Simulation summary

Q: What does HSE give for the Br$_{\mathrm{Te}}$ defect in Zr$_{6}$AlTe$_{2}$ (space group P31m) (1/6 substitution)?
A: The energy of substitution is 2.1 eV.

Q: What does r²SCAN give for the Al$_{\mathrm{Mg}}$ defect in BaMgSiS$_{4}$ (space group P2$_{1}$/m) (1/4 substitution)?
A: The energy of substitution is 2.6 eV.

Task: estimate the GGA-PBEsol result for Ta substituting for Sc in Sc2Rh5B2Ge (space group P4/mbm) (1 in 8) (remark: doubtful).
Answer: energy of substitution 1.8 eV

Task: estimate the GGA-PBEsol result for the In$_{\mathrm{Mg}}$ defect (next to 4 Mg and 12 Zn) in Mg$_{3}$TiZn$_{8}$ (space group P3m1) (1/9 substitution).
Answer: energy of substitution 0.4 eV

Q: What does GGA-PBEsol give for the Bi$_{\mathrm{Te}}$ defect in a sheet of WSTe (1/12 substitution)?
A: The energy of substitution is 1.6 eV.

Task: estimate the r²SCAN result for the Lu$_{\mathrm{Sc}}$ defect in ScIrRh$_{6}$ (space group Fm$\bar{3}$m) (1/4 substitution).
Answer: energy of substitution 0.5 eV

Q: What does MACE-MPA-0 (machine-learned potential) give for the Hf$_{\mathrm{Zr}}$ defect in ZrPd$_{2}$Cu (space group Pmmn) (1/8 substitution)?
A: The energy of substitution is -0.1 eV.

Q: What does PET-OMat-S (machine-learned potential) give for Al substituting for Ge (next to 3 Ir) in Mg4IrRhGe2 (space group P-6m2) (1 in 8)?
A: The energy of substitution is -0.3 eV.

Task: estimate the HSE result for F substituting for O (next to 2 Sn) in Ba3ScSn2O9 (space group P-3m1) (1 in 18).
Answer: energy of substitution -3.9 eV

Q: What does GGA-PBEsol give for the Ti$_{\mathrm{In}}$ defect (site 3 of 7) in In$_{7}$AlP$_{2}$Sb$_{6}$ (space group Pm) (1/14 substitution)?
A: The energy of substitution is 0.6 eV.

Task: estimate the rMS-RPBEl result for the Si$_{\mathrm{Al}}$ defect (next to 2 As and 2 P) in In$_{6}$Al$_{2}$P$_{5}$As$_{3}$ (space group P1) (1/4 substitution) (remark: doubtful: it includes the strain energy of another functional's geometry).
Answer: energy of substitution 1.9 eV

Q: What does SevenNet-0 (machine-learned potential) give for the I$_{\mathrm{S}}$ defect (site 2 of 2) in ordered Mg$_{0.5}$Zn$_{0.5}$S (space group Pna2$_{1}$) (1/16 substitution)?
A: The energy of substitution is 0.9 eV.